Calculations on cubic SnKCsCl6 (F-43m) with r²SCAN yield a me* of 0.52 m₀.

Calculations on rhombohedral BiSbSe2Te (R3m) with PBE+D3(BJ) yield a me* of 0.12 m₀.

With GGA-PBE, we obtain for cubic BAs a me* of 0.30 m₀.

With PBE+D3(BJ), we obtain for a sheet of 3R-MoS2 (R3m) (1 layer) a me* of 0.48 m₀.

Calculations on triclinic HfGeSi4N8 (P1) with GGA-PBE yield a me* of 0.62 m₀.

With GGA-PBE, we obtain for rhombohedral Na2PNbS6 (R3) a me* of 0.85 m₀.

With rev-vdW-DF2, we obtain for orthorhombic W2S3Se (Pmn2_1) (remark: doubtful) a me* of 0.47 m₀.

Calculations on a 2D form of monoclinic In3TeSeS (Cm) (1 layer) with PBE+D3(BJ) yield a me* of 0.20 m₀.

With optB88-vdW, we obtain for Hf2ZrS6 (C2/m) (remark: doubtful) a me* of 0.58 m₀.

With r2SCAN+rVV10, we obtain for SnPb3O4 (I4mm) a me* of 0.31 m₀.

Calculations on hexagonal WS2 (P6_3/mmc) with GLLB-SC yield a me* of 0.52 m₀.

With GGA-PBE, we obtain for orthorhombic MoWO6 (Pmc2_1) a me* of 0.80 m₀.

Calculations on rhombohedral Nb2LiNaO6 (R3m) with DFT-LDA yield a me* of 0.74 m₀.

Calculations on cubic MnCs2H6 (Fm-3m) with revPBE yield a me* of 3.19 m₀.

Calculations on rhombohedral Al2PAs (R3m) with PBEsol+D3(BJ) yield a me* of 0.33 m₀.

Calculations on tetragonal BiNaS2 (I4_1/amd) with r²SCAN yield a me* of 0.16 m₀.

Calculations on triclinic SnCSi22 (P1) with mBJ yield a me* of 0.31 m₀.

Calculations on monoclinic Al3In2P2As3 (Cm) with GGA-PBE yield a me* of 0.09 m₀.

Calculations on monoclinic SnSiO4 (P2_1) with GGA-PBEsol yield a me* of 0.52 m₀.

Calculations on a 2D form of ZrHf3Se5S3 with r²SCAN yield a me* of 0.37 m₀.

With PBE+D3(BJ), we obtain for a 2D form of trigonal PtS2 (P-3m1) (5 layers) a me* of 0.36 m₀.

Calculations on hexagonal BiTeI (P6_3mc) with rVV10 yield a me* of 0.31 m₀.

Calculations on a 2D form of monoclinic HfSSe (C2/m) (3 layers) with optB88-vdW yield a me* of 0.47 m₀.

With AM05, we obtain for orthorhombic ZrHfSiN4 (I2_12_12_1) a me* of 0.53 m₀.

Calculations on orthorhombic ZnMg2CdO4 (Amm2) with GGA-PBEsol yield a me* of 0.25 m₀.

Calculations on a 2D form of trigonal Cd2MgCl6 (P-31m) (1 layer) with r2SCAN+D3(BJ) yield a me* of 0.50 m₀.

With DFT-LDA, we obtain for tetragonal BiOI a me* of 0.25 m₀.

Calculations on orthorhombic Zn3MgO4 (Amm2) with r²SCAN yield a me* of 0.26 m₀.

Calculations on trigonal Nb2Ta2Sr5O15 (P-3m1) with vdW-DF yield a me* of 0.75 m₀.

Calculations on rhombohedral Al2YLaO6 (R32) with GGA-PBE yield a me* of 1.45 m₀.

Calculations on K2NaTaNb2O9 (Pm) with r²SCAN yield a me* of 0.51 m₀.

With GGA-PBE, we obtain for tetragonal Zr2SrBaO6 (I4mm) a me* of 0.61 m₀.